Compound & Space group & System & Method & Remark & Result \\
\hline
titanium–manganese neutral-atom pair in isolation & - & lowest electronic state found, spin-unrestricted & scalar-relativistic r²SCAN & - & expectation value of the S² operator with the atoms 1.8 Å apart 2.33 \\
hexagonal wurtzite Al$_{0.83}$Sc$_{0.17}$N with compensating cation and N vacancies at sublattice site fractions of 2.08% and 2.08% respectively & - & stress-free, one quasi-random Al39Sc8N47 cell & DFT-LDA & - & open-circuit longitudinal sound velocity along the c axis 9.13 km/s \\
Hf$_{0.5}$Zr$_{0.5}$O$_2$ in the tetragonal P42/nmc structure with Gd replacing 18.8% of the cations, charge-balanced by vacancies on 4.69% of the O sites & - & stress-free, one quasi-random Hf13Zr13Gd6O61 cell & HSE & the same calculation in r2SCAN+rVV10 missed its lab check; the tetragonal cell is distorted, and is tetragonal only on average; nearer to cubic than to tetragonal & tr(ε^S)/3 (static, relative) 29.3; lowest eigenvalue of the clamped static dielectric tensor 26.3; intermediate principal value of the clamped static dielectric tensor 28.6; largest principal static dielectric constant at fixed strain 33.1 \\
N solute at the fcc Rh Σ3 (111)[1$\bar{1}$0] STGB (coherent twin) & - & interstitial, 5.33 solute atoms per nm² & PBEsol + Landauer transport & the same calculation in r2SCAN missed its lab check on pure metals' clean boundaries; the solute hardly binds there; the solute's site lies off the boundary plane; may not be converged & solute-induced increase in specific grain boundary resistance 0.225 fΩ m²; specific resistance (resistance × area) 0.303 fΩ m²; average reflection probability R 40.0 %; ballistic Landauer conductance per unit area 1.321 ×10¹⁵ S/m² \\
gas-phase oxidative addition MoHCp(CO)2 + NH3 → MoH2(NH2)Cp(CO)2 & - & - & ωB97X-D3(BJ) & a species has a lower, rearranged form & ΔS of reaction at 1 bar and 298 K -152.3 J/(mol K); change in zero-point energy on reaction 1.2 kJ mol⁻¹ \\
the gas-phase dissociative electron attachment e⁻ + SnEtCl2 → SnEtCl + Cl⁻ & - & - & B2GP-PLYP-D3(BJ)//ωB97X-D3(BJ) & not checked against measurements & thermodynamic threshold energy at 0 K -0.95 eV \\
bare W(110) & - & reaction Hf(OiPr)4 → C12H27HfO4* + H* (by C-H scission; Hf(OiPr)4 = tetraisopropoxohafnium) at a full inhibitor layer of bis(dimethylamino)dimethylsilane (bound by SiMe2(NMe2)2 → SiC4H12N* + C2H6N*; 1.3 per nm²), 1.48 nm² cell, gas at 10 Pa & transition-state theory on r²SCAN+rVV10 & not checked against measurements; an unconfirmed saddle; the inhibitors move aside, over an unknown barrier; with estimated vibrations & E$_a$(from adsorbed state, 250 °C) in the Arrhenius rate law 1.18 eV; log10 of the prefactor of the reaction from the adsorbed state in s⁻¹ at 250 °C 9.6; common logarithm of the forward reaction rate coefficient (per second, from the adsorbed state) at 250 °C -1.8; log10 of the rate constant of the reverse reaction in s⁻¹ at 250 °C 3.7; log10 of the reactive uptake coefficient at 250 °C -13.4 \\
cubic indium arsenide & F$\bar{4}$3m & Be-for-In substitution (Be$_{In}$), charge -1, no free-carrier scattering, 1e20 defects/cm³ & HSE06 (partly with r²SCAN force constants) + T-matrix and Boltzmann transport & the same calculation in r2SCAN missed its lab check on dopants that give free carriers; the defect's scattering is probably a little low & lattice thermal conductivity at room temperature with a boundary scattering length of 20 nm 2.84 W m⁻¹ K⁻¹; lattice thermal conductivity at room temperature with a boundary scattering length of 100 nm 5.95 W m⁻¹ K⁻¹; lattice thermal conductivity at room temperature with a boundary scattering length of 1000 nm 12.2 W m⁻¹ K⁻¹ \\
single W atom adsorbed on Cu(111) at a biaxial strain of −1.5% & - & - & r²SCAN+rVV10 & this method missed its lab check on metal adatoms & E$_b$ of the adatom relative to the free atom (negative = bound) -3.119 eV \\
wurtzite GaN alloyed with In at 33.3% of the cation sites & - & (0001) film at 0% biaxial strain, one quasi-random Ga32In16N48 cell & r²SCAN+rVV10 & not checked against measurements & unit-cell dimension a 3.295 Å; c-axis lattice parameter 5.349 Å \\
manganese–strontium neutral-atom pair in isolation & - & lowest electronic state found, relative to the separate atoms & scalar-relativistic PBE0 & not checked against measurements & interatomic potential energy U(r) at r = 2 Å 2.681 eV; interatomic potential energy U(r) at r = 2.2 Å 1.886 eV; interatomic potential energy U(r) at r = 2.4 Å 1.327 eV; interatomic potential energy U(r) at r = 2.6 Å 0.772 eV; interatomic potential energy U(r) at r = 2.8 Å 0.468 eV; interatomic potential energy U(r) at r = 3 Å 0.347 eV \\
gaseous Ir(MeCp)(C4H6) & - & name: (butadiene)(methylcyclopentadienyl)iridium & B2GP-PLYP-D3(BJ)//ωB97X-D3(BJ) & not checked against measurements & vertical ionization potential 7.26 eV; IE_ad 6.77 eV \\
wurtzite aluminum nitride & P6$_3$mc & Mo-for-Al substitution (Mo$_{Al}$), charge +3, atom: N with 1 Mo at 1.87 Å and 3 Al at 2.02 Å, 1.9 Å from the defect & r²SCAN ΔSCF & such values missed their lab check & N 1s BE shift vs. pristine crystal 2.84 eV; initial-state contribution to the N 1s core-level shift relative to the perfect crystal 3.50 eV; screening contribution to the N 1s binding-energy shift with respect to the pristine crystal -0.66 eV \\
HCl adsorbed on fluorinated anatase TiO2(001), with 4.7 terminal F per nm² & - & coverage 0.78 per nm², intact & r²SCAN+rVV10 & the real surface's reconstruction is left out & adsorbate charge state from Bader charge analysis (net charge, electron gain negative) 0.07 e; adsorption-induced vacuum level shift -0.37 eV \\
graphite(0001) surface & - & one impact of a neutral 48 eV Ar atom, incident along the normal, aimed at a point 0.1 Å from the highest C atom, on a line that passes 0.10 Å from C at the top and 1.36 Å from C at the top, slab at 0 K, depths below the host's highest atom, negative above it & r²SCAN molecular dynamics & one trajectory, not a mean & increase in potential energy at t = 182.6 fs 16.95 eV; increase in potential energy at t = 347.7 fs 11.58 eV \\
zinc-blende GaAs & F-43m & Mg on Ga's site, charge -1, atom: As with 3 Ga at 2.42 Å and 1 Mg at 2.54 Å, 2.5 Å from the defect & PBEsol ΔSCF on r²SCAN geometries & such values missed their lab check; one k-point can split like atoms by about 0.3 eV & As 3d BE shift vs. pristine crystal -0.61 eV \\